Cd$_7$S$_4$Te$_3$ (space group Imm2, No. 44) | SOGGA | hole mass (harmonic mean over directions) 0.179 m_e
arsenic pentasulfide (As$_2$S$_5$) (space group Fdd2, No. 43) | r²SCAN | hole mass (harmonic mean over directions) 1.332 m_e | shear modulus (Hill average) 5.03 GPa | Young's modulus (Hill average) 12.13 GPa | Poisson's ratio (Hill average) 0.206 | longitudinal speed of sound in a polycrystal 2.364 km/s [measured: As2S5 (amorphous): longitudinal speed of sound 2.22 km/s]
Al$_2$GaB$_2$P$_5$ (space group Cm, No. 8) | GGA-PBEsol (remark: doubtful: the gap is so narrow that the bands may be inverted) | hole mass (harmonic mean over directions) 0.426 m_e
PSeBr (space group R3m, No. 160) | rev-vdW-DF2 | hole mass (harmonic mean over directions) 0.552 m_e | shear modulus (Hill average) 15.53 GPa | Young's modulus (Hill average) 39.92 GPa | elastic constant C11 86.10 GPa | elastic constant C12 30.08 GPa
BAl$_3$P$_3$As (space group Pm, No. 6) | r2SCAN+SOC | hole mass (harmonic mean over directions) 0.368 m_e
Mg3SSe2 (space group P3m1) | WC | hole mass (harmonic mean over directions) 0.823 m_e
CsSnSb (space group R3m) | r²SCAN | hole mass (harmonic mean over directions) 0.262 m_e
lead zinc selenide PbZnSe$_2$ (space group P6$_3$mc, No. 186) | OFR2 | hole mass (harmonic mean over directions) 0.494 m_e
ordered InP$_{0.4}$As$_{0.6}$ (space group I$\bar{4}$m2, No. 119) | r2SCAN-L (remark: doubtful: the gap is so narrow that the bands may be inverted) | hole mass (harmonic mean over directions) 0.060 m_e
NaCuInGaTe$_4$ (space group I$\bar{4}$, No. 82) | r²SCAN | hole mass (harmonic mean over directions) 0.260 m_e
ordered Ge$_{0.1}$Si$_{0.9}$ (space group R3m, No. 160) | OFR2 | hole mass (harmonic mean over directions) 0.218 m_e
CaMgAgAlS4 (space group I-4) | LDA | hole mass (harmonic mean over directions) 1.819 m_e
GeInSbSe (space group P3m1) | r2SCAN+D3(BJ) | hole mass (harmonic mean over directions) 0.204 m_e
LiCaBN$_2$ (space group I$\bar{4}$m2, No. 119) | GGA-PBEsol (remark: doubtful) | hole mass (harmonic mean over directions) 3.185 m_e
SrCaPBr (space group R3m) | r²SCAN | hole mass (harmonic mean over directions) 0.810 m_e
Na$_2$HOCl (space group P2$_1$/m, No. 11) | r2SCAN+D3(BJ)-ATM (remark: doubtful) | hole mass (harmonic mean over directions) 2.192 m_e